| Compound | Symmetry | Theory | Result |
|---|---|---|---|
| Pb3Ba5 | I4/mcm | r²SCAN | volumetric mass density 5.99 g/cm^3; signed distance to the hull of all other phases (positive above) 20 meV/atom; cohesion energy 3.06 eV per atom; N(E_F) 0.21 per eV per atom |
| InGeTe3 | R-3 | HSE | computed band gap 1.15 eV |